Q: What does WC give for Ni9Al2Ge [P-3m1]?
A: The magnetization M is 0.00 μB/atom.

Task: estimate the GFN1-xTB (tight binding) result for tetragonal ordered Ge0.25Si0.75 [P-4m2, no. 115] (+2% biaxial strain in the (100) plane).
Answer: volume per atom 23.2 Å3/atom

Q: What does PET-OMAD-S+D3(BJ) (machine-learned potential) give for MoCrO6 [Pm]?
A: The wavenumber of the lowest-lying optical phonon at the Brillouin zone centre (negative if imaginary) is 61.36 cm-1.

Task: estimate the GGA-PBEsol result for a sheet of NbSSe (remark: doubtful).
Answer: work function Φ 5.86 eV

Q: What does PET-OMat-S (machine-learned potential) give for monoclinic ordered PtNiGe0.5Si1.5 [Pm, no. 6] (+2% uniaxial strain along [100])?
A: The strain energy is 1.816 meV atom⁻¹ and the uniaxial tensile stress (negative in compression) is 2.142 GPa.

Q: What does r²SCAN give for orthorhombic BiSb3Se2Te4 [Imm2, no. 44] (at 0.5 GPa)?
A: The near-Fermi-level density of states (DOS, window half-width ≈ 0.2 eV) is 0.547 states/eV per atom.

Task: estimate the GGA-PBE result for trigonal VWC [P3m1, no. 156].
Answer: mass per unit volume 11.57 g/cc, mean nearest-neighbor separation 2.065 Å, cell length a 2.986 Å, lattice constant c 4.589 Å and average nearest-neighbor distance at the 3-coordinate V site 2.038 Å

Q: What does HSE03 give for tetragonal Sr3HfZrO7 [I4mm, no. 107]?
A: The calculated band gap is 4.60 eV.